Calculated properties

- InGa2P2As in I-4m2: PET-OMat-S (machine-learned potential) B0 64 GPa
- α-KrF2 in I4/mmm, at 6 GPa: HSE06+D3 volume strain εV -24.09 %